Relaxed structures from a DFT study of As on Ga's site near the interface of pseudomorphic In0.5Ga0.5As on InP(001)

They can include metastable forms and reference structures, such as a clean host or a free molecule. Learned potentials proposed many of the starting structures, and made any amorphous part.

A periodic cell (As57Ga23In72P40, charge -1, net moment 1 μB), relaxed in r2SCAN:
192
Lattice="11.8138 0 0 0 11.8138 0 0 0 35.5036" pbc="T T T"
As 4.369 1.563 0.763
As 10.277 1.564 0.764
As 1.528 4.33 0.764
As 7.436 4.332 0.762
As 4.371 7.471 0.764
As 10.277 7.469 0.762
As 1.53 10.238 0.762
As 7.435 10.237 0.764
Ga 2.948 2.944 2.236
Ga 8.855 2.948 2.236
In 5.903 5.899 2.203
In 11.807 5.898 2.203
Ga 8.856 8.85 2.235
Ga 2.949 8.854 2.237
In 5.9 11.805 2.201
In 11.811 11.806 2.201
As 1.599 1.45 3.68
As 7.502 1.454 3.674
As 4.301 4.436 3.675
As 10.206 4.438 3.681
As 1.597 7.359 3.675
As 7.506 7.357 3.68
As 4.3 10.345 3.682
As 10.211 10.34 3.672
In 5.899 2.943 5.133
In 11.807 2.941 5.134
Ga 2.948 5.896 5.15
In 5.903 8.85 5.134
In 11.81 8.849 5.134
Ga 8.857 11.801 5.14
Ga 8.855 5.896 5.163
Ga 2.948 11.803 5.163
As 4.313 1.467 6.61
As 10.218 1.45 6.592
As 1.586 4.421 6.598
As 7.488 4.416 6.607
As 4.312 7.368 6.598
As 10.223 7.372 6.609
As 1.583 10.324 6.609
As 7.497 10.335 6.593
Ga 2.943 2.946 8.066
Ga 8.854 2.921 8.052
In 0 5.891 8.086
In 5.895 5.894 8.084
Ga 2.952 8.841 8.063
Ga 8.858 8.861 8.057
In 5.91 11.802 8.082
In 11.802 11.798 8.087
As 1.581 1.477 9.526
As 7.496 1.472 9.543
As 4.301 4.408 9.538
As 10.222 4.374 9.505
As 1.595 7.378 9.536
As 7.492 7.399 9.508
As 4.319 10.308 9.518
As 10.214 10.314 9.547
Ga 8.859 5.884 10.913
In 5.895 2.941 11.028
In 11.8 2.927 11.032
Ga 2.946 5.892 11.005
In 0.007 8.848 11.03
In 5.904 8.849 11.022
Ga 2.956 11.8 10.96
Ga 8.853 11.8 11.008
As 7.482 4.494 12.413
As 10.233 7.279 12.398
As 1.619 10.352 12.445
As 4.293 1.437 12.454
As 10.207 1.445 12.492
As 1.581 4.426 12.475
As 4.315 7.354 12.473
As 7.5 10.325 12.481
Ga 8.868 8.735 13.836
Ga 2.935 2.923 13.921
Ga 8.829 3.014 13.853
Ga 2.96 8.859 13.914
In 5.896 5.893 13.985
In 11.809 5.887 13.986
In 0 11.767 13.965
In 5.876 11.787 13.962
As 7.382 1.658 15.286
As 10.294 10.093 15.253
As 1.567 1.493 15.419
As 4.286 4.384 15.408
As 10.204 4.378 15.414
As 1.612 7.401 15.401
As 7.492 7.405 15.412
As 4.313 10.284 15.435
As 9.174 0.311 16.474
Ga 2.98 5.928 16.828
Ga 8.854 5.898 16.835
Ga 2.941 11.808 16.838
In 0 8.803 16.92
In 0 2.964 16.962
In 5.858 2.966 16.955
In 5.998 8.938 16.981
As 7.441 4.532 18.349
As 1.572 4.563 18.335
As 4.389 7.322 18.316
As 1.507 10.44 18.329
As 7.597 10.566 18.274
As 4.356 1.341 18.357
As 10.24 7.273 18.355
As 10.296 1.492 18.494
In 2.953 2.951 19.892
In 5.898 5.929 19.942
In 11.811 5.912 19.943
In 2.952 8.875 19.88
In 8.799 8.891 19.879
In 5.953 11.75 19.919
In 0.002 0.006 19.987
In 8.838 3.021 19.996
P 1.487 1.508 21.427
P 7.347 1.5 21.417
P 4.434 4.414 21.398
P 1.47 7.42 21.395
P 7.373 7.404 21.419
P 4.427 10.322 21.405
P 10.332 10.301 21.408
P 10.352 4.462 21.461
In 8.856 0.006 22.85
In 2.949 5.914 22.849
In 2.965 0.007 22.873
In 0.001 2.959 22.907
In 5.894 2.959 22.907
In 8.855 5.941 22.899
In 5.895 8.864 22.893
In 11.812 8.867 22.899
P 4.423 1.478 24.379
P 10.326 1.471 24.359
P 1.484 4.448 24.364
P 7.383 4.441 24.369
P 4.417 7.378 24.36
P 10.336 7.401 24.387
P 7.382 10.35 24.355
P 1.481 10.35 24.364
In 5.909 0.003 25.835
In 11.808 0.003 25.831
In 2.948 2.962 25.839
In 8.855 2.954 25.832
In 0 5.912 25.838
In 5.899 5.911 25.834
In 2.948 8.863 25.831
In 8.853 8.88 25.84
P 1.469 1.48 27.313
P 7.382 1.478 27.317
P 4.428 4.436 27.318
P 10.335 4.432 27.311
P 1.474 7.387 27.317
P 7.377 7.389 27.311
P 4.429 10.339 27.311
P 10.335 10.348 27.32
In 2.949 0.001 28.782
In 8.857 0.005 28.793
In 5.903 2.955 28.784
In 11.808 2.955 28.784
In 2.949 5.91 28.789
In 8.855 5.909 28.781
In 5.902 8.862 28.784
In 11.809 8.863 28.784
P 4.42 1.484 30.26
P 10.329 1.488 30.267
P 1.478 4.422 30.262
P 7.386 4.423 30.26
P 4.421 7.393 30.264
P 10.327 7.392 30.26
P 1.479 10.33 30.261
P 7.385 10.329 30.263
In 5.903 5.905 31.714
In 11.808 5.906 31.713
In 5.902 11.812 31.714
In 11.81 11.812 31.715
In 2.949 2.952 31.755
In 8.855 2.954 31.757
In 2.948 8.86 31.756
In 8.855 8.858 31.755
P 1.467 1.451 33.211
P 7.373 1.45 33.211
P 4.432 4.451 33.211
P 10.34 4.452 33.212
P 1.467 7.357 33.211
P 7.373 7.357 33.211
P 4.433 10.358 33.211
P 10.339 10.358 33.211
In 5.901 2.949 34.663
In 11.808 2.949 34.662
In 2.948 5.902 34.716
In 8.855 5.903 34.714
In 5.902 8.856 34.662
In 11.809 8.855 34.663
In 2.949 11.809 34.714
In 8.855 11.809 34.716

A periodic cell (As57Ga23In72P40), relaxed in r2SCAN:
192
Lattice="11.8138 0 0 0 11.8138 0 0 0 35.5036" pbc="T T T"
As 4.369 1.576 0.765
As 10.276 1.576 0.764
As 1.528 4.342 0.764
As 7.434 4.342 0.764
As 4.369 7.482 0.764
As 10.276 7.482 0.765
As 1.528 10.249 0.764
As 7.435 10.249 0.764
In 5.902 0.007 2.203
In 11.809 0.006 2.203
Ga 2.948 2.96 2.239
Ga 8.854 2.96 2.237
In 5.902 5.913 2.203
In 11.809 5.913 2.203
Ga 2.949 8.867 2.237
Ga 8.855 8.867 2.238
As 1.595 1.468 3.683
As 7.502 1.47 3.682
As 4.297 4.456 3.683
As 10.203 4.456 3.681
As 1.596 7.375 3.681
As 7.502 7.375 3.683
As 4.298 10.363 3.681
As 10.203 10.364 3.683
In 5.899 2.963 5.134
In 11.805 2.963 5.133
In 5.899 8.871 5.133
In 11.807 8.87 5.131
Ga 2.947 0.01 5.16
Ga 8.852 0.012 5.16
Ga 2.946 5.917 5.16
Ga 8.852 5.915 5.16
As 4.308 1.489 6.611
As 10.214 1.49 6.611
As 1.577 4.442 6.608
As 7.485 4.441 6.612
As 4.309 7.397 6.61
As 10.216 7.396 6.607
As 1.579 10.348 6.608
As 7.483 10.353 6.609
In 5.896 0.016 8.091
In 11.806 0.014 8.083
Ga 2.94 2.966 8.066
Ga 8.847 2.964 8.072
In 5.898 5.922 8.086
In 11.803 5.92 8.084
Ga 2.943 8.874 8.068
Ga 8.851 8.877 8.059
As 1.583 1.499 9.54
As 7.496 1.494 9.547
As 4.296 4.437 9.533
As 10.204 4.44 9.537
As 1.585 7.406 9.54
As 7.492 7.42 9.532
As 4.292 10.347 9.543
As 10.21 10.341 9.534
Ga 2.939 0.018 11.005
Ga 8.86 0.002 11.003
In 5.888 2.969 11.01
In 11.79 2.961 11.012
Ga 2.94 5.92 10.993
Ga 8.844 5.934 10.985
In 5.9 8.888 11.013
In 11.804 8.879 11.013
As 7.474 4.484 12.441
As 4.311 1.47 12.47
As 10.179 1.503 12.473
As 1.569 4.458 12.459
As 4.306 7.393 12.457
As 10.215 7.391 12.473
As 1.56 10.374 12.486
As 7.46 10.393 12.48
Ga 8.722 2.941 13.922
Ga 2.951 2.973 13.885
In 5.881 5.914 13.949
Ga 2.963 8.891 13.899
Ga 8.791 8.858 13.882
In 5.977 0.141 14.024
In 11.795 0.078 13.957
In 11.797 5.911 13.964
As 1.633 1.506 15.402
As 4.314 4.384 15.393
As 10.177 4.395 15.364
As 1.661 7.37 15.37
As 7.516 7.385 15.399
As 10.273 10.236 15.366
As 4.331 10.351 15.362
As 7.688 1.417 15.497
In 5.99 2.892 16.764
In 11.812 2.965 16.825
Ga 2.978 5.872 16.831
In 5.886 8.839 16.827
Ga 2.977 11.795 16.849
Ga 8.884 5.887 16.852
In 0.082 8.777 16.887
As 9.675 10.936 17.685
As 4.394 1.413 18.282
As 1.529 4.509 18.319
As 7.41 4.524 18.292
As 4.37 7.288 18.323
As 10.274 7.282 18.335
As 1.54 10.44 18.327
As 10.279 1.421 18.357
As 7.393 10.372 18.387
In 2.97 2.948 19.866
In 8.784 2.987 19.898
In 0.001 5.896 19.932
In 5.9 5.894 19.925
In 2.954 8.865 19.88
In 0.045 0.039 19.979
In 5.879 0.073 19.952
In 8.827 8.782 19.966
P 1.528 1.507 21.424
P 7.384 1.495 21.422
P 4.436 4.4 21.387
P 10.352 4.379 21.381
P 7.359 7.334 21.448
P 1.476 7.399 21.383
P 4.462 10.304 21.378
P 10.352 10.307 21.382
In 2.955 5.902 22.848
In 0.014 2.942 22.897
In 5.9 2.955 22.905
In 8.879 5.861 22.88
In 5.911 8.848 22.905
In 0.005 8.853 22.887
In 2.986 11.793 22.868
In 8.882 11.791 22.861
P 1.487 4.436 24.349
P 10.341 7.365 24.346
P 1.492 10.332 24.346
P 4.436 1.461 24.363
P 10.341 1.461 24.35
P 7.392 4.416 24.369
P 4.422 7.367 24.352
P 7.395 10.336 24.351
In 2.955 2.948 25.829
In 8.868 2.935 25.84
In 0.007 5.902 25.832
In 5.91 5.902 25.832
In 8.867 8.848 25.826
In 2.955 8.851 25.833
In 0.01 11.804 25.826
In 5.919 11.805 25.838
P 1.478 1.471 27.303
P 7.389 1.465 27.314
P 4.434 4.425 27.303
P 10.343 4.425 27.303
P 1.478 7.377 27.308
P 7.386 7.379 27.303
P 4.434 10.331 27.303
P 10.344 10.329 27.298
In 0.003 2.948 28.782
In 5.909 2.949 28.782
In 2.957 5.901 28.785
In 8.863 5.901 28.782
In 0.002 8.856 28.783
In 5.91 8.856 28.782
In 2.957 11.809 28.782
In 8.869 11.803 28.787
P 4.425 1.482 30.255
P 10.334 1.482 30.256
P 1.483 4.419 30.256
P 7.39 4.42 30.255
P 4.426 7.389 30.255
P 10.331 7.389 30.255
P 1.483 10.327 30.255
P 7.391 10.324 30.257
In 0 5.905 31.712
In 5.908 5.905 31.713
In 0.002 11.812 31.714
In 5.908 11.812 31.712
In 2.954 2.952 31.755
In 8.861 2.951 31.754
In 2.954 8.859 31.754
In 8.861 8.857 31.756
P 1.47 1.454 33.21
P 7.376 1.454 33.208
P 4.434 4.455 33.208
P 10.341 4.455 33.208
P 1.469 7.361 33.208
P 7.376 7.36 33.21
P 4.435 10.362 33.208
P 10.342 10.361 33.208
In 2.952 0.002 34.716
In 8.859 0.002 34.715
In 5.905 2.955 34.662
In 11.812 2.955 34.662
In 2.951 5.909 34.715
In 8.859 5.908 34.716
In 5.905 8.862 34.662
In 11.812 8.862 34.662

A periodic cell (As57Ga23In72P40), relaxed in r2SCAN:
192
Lattice="11.8138 0 0 0 11.8138 0 0 0 35.5036" pbc="T T T"
As 4.372 1.573 0.764
As 10.279 1.573 0.765
As 1.531 4.339 0.765
As 7.438 4.34 0.763
As 4.373 7.48 0.765
As 10.279 7.479 0.763
As 1.532 10.246 0.763
As 7.438 10.246 0.765
In -0.001 0.002 2.2
In 5.903 0.002 2.2
Ga 2.951 2.955 2.236
Ga 8.858 2.957 2.236
In 5.906 5.909 2.201
In 11.811 5.908 2.201
Ga 2.952 8.863 2.236
Ga 8.859 8.861 2.235
As 1.601 1.46 3.681
As 7.505 1.463 3.677
As 4.303 4.449 3.677
As 10.208 4.45 3.681
As 1.6 7.369 3.677
As 7.508 7.368 3.68
As 4.302 10.357 3.681
As 10.211 10.354 3.676
Ga 8.858 0 5.145
In 5.902 2.955 5.129
In 11.811 2.954 5.129
In 5.905 8.862 5.129
In 11.813 8.861 5.13
Ga 2.951 0.001 5.159
Ga 2.951 5.908 5.151
Ga 8.858 5.908 5.159
As 4.315 1.48 6.609
As 10.22 1.471 6.597
As 1.587 4.432 6.601
As 7.491 4.43 6.607
As 4.315 7.384 6.601
As 10.225 7.386 6.608
As 1.586 10.336 6.609
As 7.496 10.343 6.598
In 5.909 0.002 8.077
In 11.806 -0.001 8.078
Ga 8.856 2.944 8.053
Ga 2.947 2.957 8.062
In 0.001 5.905 8.079
In 5.901 5.91 8.079
Ga 2.954 8.858 8.061
Ga 8.858 8.869 8.056
As 1.585 1.489 9.528
As 7.5 1.485 9.54
As 4.305 4.424 9.536
As 10.218 4.404 9.517
As 1.597 7.391 9.534
As 7.497 7.406 9.52
As 4.317 10.326 9.526
As 10.215 10.33 9.54
Ga 8.857 5.901 10.943
Ga 2.952 0.001 10.965
Ga 8.857 0.001 10.996
In 11.804 2.947 11.017
In 5.899 2.954 11.013
Ga 2.951 5.908 10.994
In 0.003 8.859 11.012
In 5.911 8.867 11.014
As 7.487 4.478 12.435
As 10.23 7.325 12.426
As 1.605 10.356 12.449
As 4.298 1.458 12.452
As 10.214 1.459 12.483
As 1.582 4.442 12.466
As 4.321 7.371 12.466
As 7.503 10.353 12.481
Ga 2.942 2.948 13.901
Ga 8.842 2.996 13.871
Ga 8.879 8.809 13.859
Ga 2.958 8.866 13.899
In 5.892 0.012 13.953
In 5.904 5.909 13.967
In 11.812 5.904 13.968
In 0.009 11.795 13.953
As 7.41 1.634 15.341
As 10.3 10.169 15.326
As 1.589 1.503 15.405
As 4.285 4.409 15.392
As 10.203 4.399 15.403
As 1.62 7.404 15.39
As 7.514 7.417 15.399
As 4.306 10.313 15.404
Ga 2.948 0.002 16.836
As 8.868 0.011 16.833
Ga 2.955 5.911 16.823
Ga 8.858 5.911 16.836
In 5.863 3.001 16.924
In 11.806 2.956 16.909
In 0.038 8.818 16.911
In 5.915 8.867 16.9
As 4.357 1.381 18.332
As 1.543 4.536 18.327
As 7.442 4.546 18.337
As 4.364 7.293 18.325
As 10.274 7.279 18.334
As 1.536 10.441 18.329
As 10.289 1.431 18.437
As 7.428 10.413 18.416
In 2.947 2.96 19.895
In 8.834 3.007 19.946
In 0.003 5.905 19.946
In 5.901 5.924 19.946
In 8.885 8.834 19.93
In 2.955 8.869 19.89
In 5.88 0.029 19.976
In 0.024 11.804 19.978
P 1.482 1.509 21.416
P 7.371 1.511 21.418
P 4.435 4.414 21.395
P 10.348 4.434 21.428
P 1.472 7.413 21.395
P 7.373 7.404 21.418
P 4.425 10.319 21.412
P 10.348 10.316 21.416
In 2.954 0.007 22.88
In 8.859 0.006 22.87
In 0.001 2.959 22.91
In 5.897 2.967 22.914
In 2.953 5.913 22.858
In 8.859 5.92 22.889
In 0.008 8.86 22.911
In 5.904 8.868 22.907
P 4.425 1.477 24.368
P 10.331 1.474 24.361
P 1.485 4.446 24.359
P 7.386 4.443 24.368
P 4.422 7.38 24.357
P 10.334 7.388 24.371
P 1.482 10.35 24.366
P 7.388 10.351 24.361
In 5.908 0.007 25.842
In 11.811 0.004 25.841
In 2.951 2.962 25.84
In 8.859 2.957 25.841
In 0.002 5.912 25.84
In 5.903 5.914 25.84
In 2.954 8.863 25.839
In 8.86 8.871 25.843
P 1.474 1.483 27.31
P 7.382 1.481 27.315
P 4.43 4.437 27.313
P 10.338 4.435 27.31
P 1.476 7.388 27.313
P 7.381 7.39 27.31
P 4.432 10.342 27.31
P 10.337 10.345 27.316
In 2.952 0.005 28.787
In 8.859 0.006 28.793
In 5.905 2.959 28.788
In 11.812 2.958 28.788
In 2.953 5.912 28.791
In 8.859 5.912 28.787
In 0 8.865 28.788
In 5.906 8.866 28.788
P 4.423 1.489 30.26
P 10.331 1.491 30.262
P 1.481 4.426 30.261
P 7.389 4.428 30.26
P 4.424 7.397 30.261
P 10.33 7.396 30.26
P 1.482 10.334 30.26
P 7.388 10.333 30.262
In -0.001 0.004 31.717
In 5.905 0.004 31.716
In 5.906 5.911 31.716
In 11.812 5.911 31.716
In 2.952 2.957 31.758
In 8.859 2.958 31.758
In 2.952 8.865 31.758
In 8.859 8.864 31.758
P 1.469 1.457 33.211
P 7.376 1.457 33.211
P 4.435 4.458 33.211
P 10.342 4.458 33.211
P 1.47 7.363 33.211
P 7.376 7.364 33.211
P 4.435 10.365 33.211
P 10.342 10.364 33.211
In 2.952 0.003 34.716
In 8.858 0.003 34.717
In 5.905 2.956 34.663
In 11.812 2.956 34.663
In 2.952 5.91 34.717
In 8.858 5.91 34.716
In 5.905 8.864 34.663
In 11.812 8.863 34.663

A periodic cell (As57Ga23In72P40, charge +2), relaxed in r2SCAN:
192
Lattice="11.8138 0 0 0 11.8138 0 0 0 35.5036" pbc="T T T"
As 4.372 1.569 0.765
As 10.278 1.569 0.765
As 1.53 4.333 0.765
As 7.437 4.333 0.765
As 4.371 7.476 0.765
As 10.278 7.476 0.765
As 1.53 10.24 0.765
As 7.437 10.24 0.765
Ga 2.952 2.953 2.233
Ga 8.859 2.952 2.233
In -0.001 5.906 2.195
In 5.904 5.905 2.195
Ga 2.951 8.859 2.233
Ga 8.858 8.859 2.233
In 5.906 11.812 2.195
In 11.811 11.812 2.195
As 1.601 1.456 3.681
As 7.509 1.455 3.683
As 4.303 4.448 3.684
As 10.211 4.448 3.681
As 1.601 7.363 3.683
As 7.507 7.363 3.681
As 4.303 10.355 3.681
As 10.208 10.356 3.683
Ga 2.953 0 5.149
In 0 2.954 5.118
In 5.907 2.952 5.119
Ga 8.859 5.907 5.149
In 5.904 8.858 5.118
In 11.812 8.86 5.119
Ga 8.86 0 5.155
Ga 2.953 5.907 5.154
As 4.317 1.479 6.608
As 10.228 1.483 6.612
As 1.588 4.425 6.612
As 7.496 4.427 6.607
As 4.318 7.388 6.613
As 10.223 7.386 6.608
As 1.588 10.334 6.607
As 7.491 10.33 6.612
In 0.005 0.003 8.068
Ga 2.957 2.953 8.056
Ga 8.862 2.958 8.054
In 5.908 5.904 8.067
In 11.812 5.909 8.067
Ga 2.949 8.861 8.056
Ga 8.858 8.856 8.055
In 5.901 11.811 8.068
As 1.606 1.48 9.543
As 7.504 1.481 9.529
As 4.312 4.426 9.538
As 10.216 4.434 9.545
As 1.595 7.388 9.538
As 7.505 7.379 9.545
As 4.301 10.333 9.544
As 10.217 10.332 9.529
Ga 2.954 0.001 10.999
Ga 8.86 0 10.964
In 0.013 2.966 10.986
In 5.913 2.952 10.986
Ga 2.953 5.907 10.981
Ga 8.861 5.907 11.001
In 5.893 8.847 10.986
In 11.808 8.863 10.986
As 10.231 1.463 12.445
As 7.488 10.351 12.446
As 4.333 1.474 12.477
As 1.594 4.447 12.469
As 7.492 4.423 12.485
As 4.312 7.367 12.469
As 10.23 7.391 12.485
As 1.574 10.34 12.477
In 0.027 0.057 13.937
Ga 2.966 2.966 13.894
Ga 8.924 2.966 13.88
In 0.007 5.912 13.949
In 5.899 5.901 13.948
Ga 2.939 8.847 13.894
Ga 8.796 8.846 13.879
In 5.878 11.756 13.938
As 1.628 1.515 15.401
As 7.492 1.502 15.399
As 4.314 4.395 15.401
As 10.215 4.413 15.399
As 1.591 7.417 15.402
As 7.504 7.4 15.399
As 4.277 10.298 15.402
As 10.227 10.31 15.398
Ga 2.953 5.906 16.829
Ga 8.858 5.905 16.833
Ga 2.951 11.812 16.837
In 0.029 2.981 16.854
In 5.877 8.833 16.855
As 8.859 11.812 16.858
In 5.879 2.971 16.96
In 0.024 8.84 16.96
As 4.345 1.373 18.335
As 10.279 1.386 18.333
As 1.54 4.529 18.336
As 7.445 4.546 18.329
As 4.363 7.283 18.336
As 10.271 7.265 18.328
As 1.557 10.437 18.336
As 7.438 10.425 18.335
In 2.945 2.958 19.91
In 8.802 2.981 19.928
In 8.913 8.829 19.928
In 2.957 8.852 19.91
In 5.882 0.055 19.977
In 0.006 5.902 19.957
In 5.895 5.908 19.957
In 0.019 11.755 19.977
P 1.452 1.502 21.384
P 7.377 1.499 21.418
P 4.432 4.405 21.396
P 10.347 4.394 21.384
P 1.469 7.404 21.396
P 7.368 7.416 21.384
P 4.45 10.307 21.384
P 10.338 10.31 21.418
In 11.807 2.948 22.919
In 5.893 2.962 22.924
In 2.95 5.904 22.873
In 8.857 5.905 22.86
In 0.008 8.847 22.924
In 5.907 8.861 22.919
In 2.951 11.811 22.858
In 8.857 11.811 22.896
P 4.414 1.464 24.347
P 1.478 4.435 24.349
P 7.388 4.442 24.347
P 4.422 7.374 24.349
P 10.326 7.367 24.348
P 1.487 10.345 24.346
P 10.329 1.468 24.36
P 7.385 10.341 24.36
In 5.898 -0.001 25.845
In 2.947 2.95 25.843
In 8.855 2.956 25.845
In 5.904 5.907 25.843
In 11.81 5.901 25.843
In 2.953 8.858 25.843
In 8.859 8.853 25.846
In 0.003 11.809 25.845
P 1.473 1.474 27.306
P 7.376 1.476 27.301
P 4.429 4.427 27.3
P 10.335 4.428 27.306
P 1.472 7.381 27.3
P 7.379 7.38 27.306
P 4.427 10.335 27.306
P 10.338 10.332 27.301
In 5.902 2.952 28.79
In 11.81 2.95 28.791
In 2.95 5.904 28.788
In 8.857 5.904 28.794
In 5.904 8.858 28.791
In 11.812 8.856 28.79
In 2.95 11.811 28.794
In 8.857 11.811 28.787
P 4.421 1.483 30.256
P 10.327 1.481 30.254
P 1.48 4.42 30.254
P 7.385 4.419 30.256
P 4.421 7.389 30.254
P 10.329 7.389 30.256
P 1.479 10.326 30.256
P 7.387 10.327 30.254
In 5.903 5.904 31.716
In 11.811 5.904 31.716
In 5.904 11.811 31.716
In 11.81 11.811 31.716
In 2.95 2.952 31.758
In 8.857 2.95 31.758
In 2.951 8.857 31.758
In 8.858 8.859 31.757
P 1.467 1.45 33.209
P 7.375 1.45 33.209
P 4.433 4.452 33.209
P 10.34 4.451 33.209
P 1.468 7.357 33.209
P 7.375 7.358 33.209
P 4.434 10.358 33.209
P 10.34 10.358 33.209
In 5.904 2.951 34.66
In 11.811 2.951 34.66
In 2.95 5.904 34.714
In 8.857 5.905 34.714
In 5.904 8.858 34.66
In 11.811 8.858 34.66
In 2.95 11.811 34.714
In 8.857 11.811 34.714

A periodic cell (As57Ga23In72P40, charge +1, net moment 1 μB), relaxed in r2SCAN:
192
Lattice="11.8138 0 0 0 11.8138 0 0 0 35.5036" pbc="T T T"
As 4.371 1.572 0.761
As 10.28 1.572 0.763
As 1.532 4.336 0.763
As 7.44 4.336 0.762
As 4.373 7.479 0.763
As 10.279 7.478 0.761
As 1.532 10.243 0.763
As 7.439 10.242 0.762
Ga 2.949 2.951 2.235
Ga 8.856 2.951 2.235
In 5.903 5.904 2.196
In 11.809 5.904 2.195
Ga 2.949 8.858 2.236
Ga 8.856 8.856 2.234
In 5.9 11.81 2.193
In 11.809 11.811 2.196
As 1.597 1.454 3.68
As 7.502 1.453 3.676
As 4.299 4.446 3.679
As 10.207 4.446 3.68
As 1.597 7.361 3.679
As 7.505 7.36 3.68
As 4.299 10.354 3.68
As 10.205 10.351 3.678
In 5.899 2.946 5.125
In 11.806 2.948 5.128
In 5.9 8.855 5.126
In 11.805 8.854 5.126
Ga 2.945 5.901 5.157
Ga 8.853 5.9 5.16
Ga 2.945 11.809 5.16
Ga 8.848 11.804 5.154
As 4.31 1.475 6.609
As 10.212 1.468 6.599
As 1.58 4.422 6.609
As 7.486 4.419 6.607
As 4.309 7.381 6.604
As 10.217 7.38 6.609
As 1.579 10.327 6.608
As 7.485 10.327 6.611
Ga 2.944 2.947 8.07
Ga 8.848 2.935 8.062
In 5.893 5.899 8.076
In 11.804 5.9 8.084
Ga 2.943 8.85 8.067
Ga 8.849 8.849 8.07
In 5.892 11.804 8.085
In 11.794 11.803 8.074
As 1.572 1.475 9.526
As 7.489 1.472 9.541
As 4.3 4.421 9.54
As 10.209 4.4 9.526
As 1.589 7.381 9.541
As 7.489 7.375 9.537
As 4.292 10.321 9.54
As 10.207 10.319 9.54
In 5.893 2.947 11.015
In 11.811 2.952 11.018
Ga 2.944 5.9 11.008
Ga 8.841 5.868 10.977
In 5.89 8.847 11.013
In 11.804 8.849 11.016
Ga 2.91 11.796 10.985
Ga 8.839 11.794 10.996
As 4.25 1.475 12.434
As 10.232 7.302 12.431
As 10.215 1.454 12.459
As 1.581 4.441 12.485
As 7.482 4.429 12.48
As 4.304 7.364 12.481
As 1.56 10.344 12.488
As 7.482 10.335 12.469
Ga 8.869 8.776 13.848
In 5.824 0.003 13.905
Ga 2.93 2.949 13.939
Ga 8.908 2.975 13.908
Ga 2.937 8.855 13.928
In 0.013 0.057 13.983
In 5.897 5.902 13.982
In 11.806 5.888 13.998
As 7.441 1.547 15.345
As 10.256 10.218 15.334
As 4.312 4.384 15.418
As 10.236 4.373 15.447
As 1.583 7.419 15.421
As 7.497 7.411 15.412
As 4.294 10.293 15.413
As 1.578 1.539 15.46
As 8.038 11.04 16.055
Ga 2.928 5.88 16.844
Ga 8.846 5.89 16.835
Ga 2.936 11.799 16.838
In 5.909 2.977 16.985
In 5.852 8.807 16.964
In 0.029 8.861 16.994
In 11.725 2.865 17.064
As 10.103 1.216 18.232
As 4.347 1.377 18.331
As 1.524 4.511 18.329
As 10.278 7.258 18.333
As 7.495 4.522 18.37
As 4.321 7.238 18.361
As 7.448 10.406 18.37
As 1.532 10.487 18.375
In 11.76 0.144 19.919
In 8.995 2.905 19.873
In 2.956 2.974 19.913
In 2.953 8.884 19.912
In 8.953 8.856 19.936
In 5.919 0.078 19.966
In 0.026 5.906 19.965
In 5.933 5.905 19.96
P 1.492 1.517 21.413
P 7.419 1.54 21.396
P 4.455 4.416 21.403
P 10.361 4.427 21.413
P 1.482 7.424 21.405
P 7.395 7.432 21.388
P 4.471 10.331 21.381
P 10.393 10.357 21.399
In 2.977 0.011 22.859
In 8.869 0.006 22.86
In 0.021 2.973 22.913
In 5.929 2.964 22.907
In 2.969 5.919 22.865
In 8.876 5.924 22.866
In 0.017 8.882 22.91
In 5.926 8.877 22.905
P 10.344 1.48 24.348
P 4.441 7.391 24.349
P 4.443 1.48 24.353
P 1.501 4.456 24.361
P 7.404 4.456 24.354
P 10.345 7.395 24.354
P 1.507 10.36 24.354
P 7.404 10.358 24.357
In 0.014 0.014 25.83
In 5.92 0.012 25.837
In 2.97 2.963 25.834
In 8.875 2.964 25.831
In 0.011 5.922 25.835
In 5.919 5.92 25.835
In 2.969 8.871 25.836
In 8.873 8.873 25.838
P 1.488 1.488 27.303
P 7.395 1.489 27.304
P 4.444 4.442 27.305
P 10.35 4.442 27.303
P 1.488 7.396 27.305
P 7.393 7.395 27.306
P 4.445 10.348 27.307
P 10.353 10.351 27.303
In 2.962 0.008 28.783
In 8.871 0.009 28.782
In 0.009 2.962 28.781
In 5.917 2.962 28.782
In 2.962 5.915 28.783
In 8.869 5.914 28.783
In 0.009 8.87 28.782
In 5.916 8.868 28.785
P 4.433 1.493 30.255
P 10.34 1.494 30.255
P 1.49 4.43 30.255
P 7.398 4.43 30.256
P 4.432 7.399 30.256
P 10.339 7.4 30.254
P 1.49 10.338 30.256
P 7.399 10.338 30.255
In 0.004 0.005 31.71
In 5.912 0.005 31.71
In 0.005 5.912 31.71
In 5.911 5.912 31.71
In 2.958 2.958 31.751
In 8.866 2.958 31.752
In 2.958 8.865 31.752
In 8.866 8.865 31.751
P 1.474 1.458 33.207
P 7.381 1.457 33.208
P 4.44 4.459 33.208
P 10.347 4.459 33.208
P 1.474 7.364 33.208
P 7.381 7.364 33.207
P 4.44 10.366 33.207
P 10.347 10.366 33.208
In 2.953 0.001 34.71
In 8.86 0.001 34.711
In 0 2.955 34.657
In 5.907 2.954 34.657
In 2.954 5.908 34.711
In 8.86 5.908 34.71
In 0 8.861 34.657
In 5.907 8.861 34.657
